r2SCAN meta-GGA run on O-site N near the a-HfO2/a-InGaZn4O7 interface, distance to interface 2 = 0.8 Å, in a-InGaZn4O7, nearest neighbors 1 × Hf, 1 × In, 2 × Zn (remark: one site in one model; a metastable level in HSE06; the glass itself may hold the carrier; includes a wider rearrangement of the stack; the same calculation in HSE06 missed its lab check) finished: transition level above valence band of amorphous InGaZn4O7 (+1/0) = 1.21 eV
HISS run on O-site N near the a-Al2O3/a-InGaZn4O7 interface, within non-crystalline Al2O3, 0.3 Å from interface no. 1 (remark: one site in one model; a metastable level in HSE06; includes a wider rearrangement of the stack; the same calculation in HSE06 missed its lab check) finished: transition level above valence band of amorphous InGaZn4O7 (+4/+3) = 1.96 eV, transition level above valence band of amorphous InGaZn4O7 (+3/+2) = 1.15 eV, transition level above valence band of amorphous InGaZn4O7 (+1/0) = 1.56 eV, transition level above valence band of amorphous InGaZn4O7 (0/-1) = 1.78 eV